First-principles data

Zn2SnO4 (P4122) with Ga on 3.12% of the Zn sites (7.7×10²⁰ cm⁻³), periodic array of neutral dopants, site beside 6 O, at the undoped r2SCAN lattice, site symmetry 2, no spin-orbit coupling
functional: TASK on r2SCAN geometries
remark: the same calculation in HSE06 missed its lab check; another form is close in energy, and other methods may prefer it
E_F − E_V: 3.713 eV
upward shift of the absorption onset energy: 0.812 eV
electron effective mass from the plasma frequency: 0.415 m_e
ħω_p: 1.60 eV